First-principles data

Within r2SCAN+U, NbVOF5 [I4mm] is found to have a maximum local magnetic moment of 2.08 μB, a volume magnetization μ0M of 0.00 T and an energetic preference for ferromagnetism over the lowest-lying alternative ordering of -11 meV per magnetic atom.
MgVH4 [P4/mmm] was studied in DFT-r2SCAN, where its maximum local magnetic moment equals 1.13 μB, its volume magnetization μ0M equals 0.00 T, its unsigned degree of spin polarisation at EF equals 0.0 % and its energetic preference for ferromagnetism over the lowest-lying alternative ordering equals -30 meV per magnetic atom.
LiIrF6 [R-3] was studied in DFT-r2SCAN (remark: the magnetic order is undecided), where its maximum local magnetic moment equals 0.90 μB, its volume magnetization μ0M equals 0.00 T and its energetic preference for ferromagnetism over the lowest-lying alternative ordering equals -1 meV per magnetic atom.
Li2EuSb2 [P4/nmm] was studied in DFT-PBE, where its maximum local magnetic moment equals 6.79 μB, its volume magnetization μ0M equals 0.00 T, its unsigned degree of spin polarisation at EF equals 0.0 % and its energetic preference for ferromagnetism over the lowest-lying alternative ordering equals 0.0 meV per magnetic atom.
Within DFT-r2SCAN, CuFeVO5 [C2/c] is found to have a maximum local magnetic moment of 3.81 μB, a volume magnetization μ0M of 0.00 T and an energetic preference for ferromagnetism over the lowest-lying alternative ordering of -56 meV per magnetic atom.
TiAu2 [I4/mmm] was studied in DFT-r2SCAN, where its maximum local magnetic moment equals 0.65 μB, its volume magnetization μ0M equals 0.00 T, its unsigned degree of spin polarisation at EF equals 0.0 % and its energetic preference for ferromagnetism over the lowest-lying alternative ordering equals -18 meV per magnetic atom.
Within DFT-r2SCAN, MnNi2Zn [Fm-3m] is found to have a maximum local magnetic moment of 3.63 μB, a volume magnetization μ0M of 1.22 T, an unsigned degree of spin polarisation at EF of 26 % and an energetic preference for ferromagnetism over the lowest-lying alternative ordering of 35.7 meV per magnetic atom.
Within DFT-r2SCAN, ScNbF6 [Fm-3m] is found to have a maximum local magnetic moment of 0.99 μB and a volume magnetization μ0M of 0.00 T.